Calculated properties

elementary step CH3C(O)O* + O* → CH2C(O)O* + OH* on Ir(100) by harmonic transition-state theory on RPBE//rev-vdW-DF2 (remark: the barrier may be too low, as DFT didn't follow the whole path; a lower minimum lies just before the saddle) -> log10 of the forward rate constant in s⁻¹ (200 °C, per site at unit coverages) -2.5, log10 of the forward rate constant in s⁻¹ (300 °C, per site at unit coverages) 0.0, log10 of the forward rate constant in s⁻¹ (400 °C, per site at unit coverages) 1.7
Ta(110) with 3.3 F per nm² on its terrace, etch step *TaF3 + *F → TaF4(g) (the Ta is an adatom, and takes F from the terrace), 1.23 nm² cell by RPBE//r2SCAN+rVV10 (remark: not checked against measurements; a lower path may exist) -> reverse barrier (from the adsorbed products) 0.64 eV
carborundum (SiC) (No. 186), H interstitial at the (6,2) double Shockley stacking fault on the (0001) plane, polytype 4H, Zhdanov numbers along the outward normal of the Si face, net charge +1 by HSE06 on r2SCAN geometries (VASP) (remark: not checked against measurements; a relaxation didn't converge; the roomier sites of the hexagonal layers at the fault's edges weren't tried; uncertain by about 0.01 eV from the potential step across the fault) -> segregation energy (on the lowest site near the fault's middle, negative if bound, from the side of the polar fault on which the guest's energy is lower) 0.001 eV
the reaction Al(CH3CH(CH2)CH3)2(CH2CHCH2)* → Al(CH3CH(CH2)CH3)(CH2CHCH2)* + CH3CH(CH2)CH3* on Al-terminated Ni2Al3(10-11) by harmonic transition-state theory on RPBE//rev-vdW-DF2 (remark: the barrier may be too low, as DFT didn't follow the whole path) -> log10 of the forward rate constant in s⁻¹ (200 °C) 8.6, log10 of the forward rate constant in s⁻¹ (300 °C) 9.2, log10 of the forward rate constant in s⁻¹ (400 °C) 9.7, log10 of the backward rate constant in s⁻¹ (300 °C, per site at unit coverages) 2.6, log10 of the reaction probability per collision from the gas (300 °C) -3.3